According to r2SCAN+rVV10, orthorhombic NaSiB₆ (#74) has an incompressibility of 156 GPa.

According to DFT-r2SCAN, cubic Zn₄B₆O₁₃ (#217) has a ρ_calc of 4.26 g cm⁻³, an energy above the lowest-energy combination of other phases of -32 meV/atom and an energy of cohesion of 5.74 eV atom⁻¹.

At the DFT-r2SCAN level, monoclinic Gd₄Al₄O₁₁ (#6) shows an incompressibility of 182 GPa.

At the DFT-r2SCAN level, monoclinic Ca₂YC₆ (#12) shows a minimum plasma energy over polarizations of 3.18 eV, a median-to-maximum ratio of the plasma frequencies along the three principal axes of 0.88, a solar absorptivity of a planar surface of 56 %, a luminous transmittance in daylight (10 nm film) of 94 %, a negative of the ratio of the real to the imaginary part of the permittivity at 633 nm of 0.20 and a reflectance R at λ = 633 nm of 22 %.

According to DFT-r2SCAN, tetragonal Nb₅VBi (#129) has a magnetization M of 0.0 μB/atom.

At the DFT-r2SCAN level, tetragonal Na₄Ag₃Al₁₀Si₄ (#129) shows a magnetization M of 0.0 μB/atom.

At the DFT-r2SCAN level, LaSn3NbW3O16 (P1) shows a computed EP at the smallest direct gap of 1.00 eV.

At the DFT-r2SCAN level, a (10-17)-oriented surface of rhombohedral Ti₂W₃Re₂Os (#166) shows an E_surf of 3.7 J m-2.

According to r2SCAN+rVV10, tetragonal BeB₂Se₄ (#82) has a ΔEf of -0.4 eV atom⁻¹.

According to DFT-HSE06, orthorhombic Cs₅SnBi₂P (#62) has a computed band gap of 1.0 eV.

At the r2SCAN, Reuss's bound at 300 K level, hexagonal GdTa₇O₁₉ (#188) shows a Reuss bulk modulus KR at 300 K (r2SCAN) of 198.2 GPa.

According to DFT-r2SCAN, tetragonal Fe₂NiBe₂Ga (#123) has a shear modulus of 96 GPa and a Young's modulus of 239 GPa.